Q: What does HSE06 give for the V_Ge–As_Ge pair in diamond-cubic germanium (space group Fd3̄m, no. 227) (at the measured lattice, charge -2, spin 1/2, about Cs symmetry, nucleus: Ge with 4 Ge at 2.46 to 2.51 Å, 4.45 Å from the atom with the most spin, mean of 2 alike) (remark: probably depends on the cell's size; sensitive to the k-mesh; the isotropic part lacks core polarization)?
A: The smallest-magnitude principal value of the ⁷³Ge hyperfine tensor is -5.73 MHz, the principal HFCC A(⁷³Ge), intermediate in magnitude is -5.78 MHz and the ⁷³Ge A-tensor eigenvalue of largest magnitude is -8.23 MHz.

Task: estimate the HSE06 result for the point defect Mn_Ge in rutile germanium(IV) oxide (space group P4₂/mnm, no. 136) (charge -1, spin 2, about D2h symmetry, nucleus: Ge with 6 O at 1.87 to 1.93 Å, 3.41 Å from the atom with the most spin, mean of 4 alike) (remark: the isotropic part lacks core polarization).
Answer: smallest-magnitude principal value of the ⁷³Ge hyperfine tensor -1.02 MHz, principal HFCC A(⁷³Ge), intermediate in magnitude -1.03 MHz and ⁷³Ge A-tensor eigenvalue of largest magnitude -1.29 MHz